First-principles data

According to PET-OMAD-S (machine-learned potential), an atomically thin sheet of GeS (+2.4% uniaxial strain in its plane, at right angles to a shortest lattice vector) (remark: without LO-TO splitting) has a maximum zone-center phonon frequency (no LO-TO splitting) of 333 1/cm. At the PBEsol level, GaBP2 (space group R3m) (remark: without LO-TO splitting) shows a maximum zone-center phonon frequency (no LO-TO splitting) of 722 1/cm.